Computed values

Compound  System  Functional  Remark  Result
gaseous RhCp2  name: bis(cyclopentadienyl)rhodium  B2GP-PLYP-D3(BJ)//ωB97X-D3(BJ)  not checked against measurements  vertical ionization energy 4.68 eV; adiabatic ionization energy 4.51 eV; adiabatic EA 0.05 eV; VDE of the anion 0.71 eV
threefold-coordinated Ge atom with one dangling bond and three Ge neighbours, near the interface between GeO2 and Ge(001)  0.9 Å into the Ge from interface 1, total charge +1, reaction: Ge-H + H on an anion → bare Ge + H2  hybrid DFT (HSE06)  one path at one site in one model; a doubtful saddle; no saddle lies above both ends; not checked against measurements  energy of the transition state with respect to a lone neutral dangling bond, a free H2 molecule and a hole at the Ge VBM 0.45 eV
single N-for-O substitution in an amorphous oxide with cation composition In:Ga:Zn = 1:4:1  mean over 3 sites with 1 In + 2 Ga around the replaced O  hybrid DFT (HSE06)  a learned potential made the glass; not checked against measurements, and a related check on crystals missed  energy of reaction of ½N2 with the oxygen vacancy of charge 0 to give a filled site of charge -1 (Fermi level at the bottom of the conduction band, negative if energetically favourable) -0.15 eV; energy of reaction of ½N2 with the oxygen vacancy of charge +2 to give a filled site of charge -1 (Fermi level at the bottom of the conduction band, negative if energetically favourable) 0.00 eV
gas-phase ion-pair formation e⁻ + BMe2(OH) → BMe2⁺ + OH⁻ + e⁻  -  B2GP-PLYP-D3(BJ)//ωB97X-D3(BJ)  not checked against measurements  0 K thermochemical limit for the reaction 10.58 eV